formula, space group, case, functional, result
CASN, No. 4, "neutral oxygen interstitial, 36-atom cell, from the pure elements", SevenNet-0+D3(BJ) (machine-learned potential), formation energy E_f 0.07 eV
Au3Ir3La8Rh, No. 166, "neutral missing lanthanum atom (6-fold site), 30-atom cell", GGA-PBEsol, "near-Fermi-level density of states (DOS, window half-width ≈ 0.4 eV) 0.586 states/eV per atom"
YAlN2, Pna21, "Pb substituting for Y, 1 in 8", HSE, substitution energy E_sub 5.52 eV
hexagonal WC, P-6m2, "Si substituting for C, 12.5% Si", HSE, "near-Fermi-level density of states (DOS, window half-width ≈ 0.4 eV) 0.134 states/eV per atom"